| compound | symmetry | method | hole-band spin splitting [meV] | linear spin-splitting coefficient for holes [eV Å] | conduction-band spin splitting [meV] | conduction band spin splitting parameter α<sub>c</sub> [eV Å] |
|---|---|---|---|---|---|---|
| C18H10Cl4N2 | P-1 | r²SCAN + spin-orbit coupling | 0.00 | 0.00 | 0.00 | 0.00 |
| Ba2 Hf1 O6 Pd1 | Fm-3m | r²SCAN + spin-orbit coupling | 0.00 | 0.00 | 0.00 | 0.00 |